Mg₃TeSe₂ [Immm], (010) biaxial strain, ε = +1%; RS-DDH; calculated smallest direct gap: 1.575 eV
MgLi₂Cl₂Br₂ [Cmmm]; DD-RSH-CAM; calculated smallest direct gap: 7.787 eV
TiAlAgTe₄ [I4̄]; HSE06; calculated smallest direct gap: 1.794 eV
Na₂Se₅ [C2/m], +1.5% [001]/[010] shear strain; HSE03; calculated smallest direct gap: 1.408 eV; median energy of the optical transitions: 3.193 eV